formula, space group, case, method, result
Co3InAl2, P4/mmm, -, HSEsol, calculated E_gap 0.00 eV
Fr2CuAgTiS4, C222, +2% uniaxial strain along [010], DFT-PBEsol, lowest zone-center optical phonon frequency (negative if imaginary) 20.27 1/cm; average electronic part of the relative permittivity 5.568; mean long-wavelength refractive index 2.360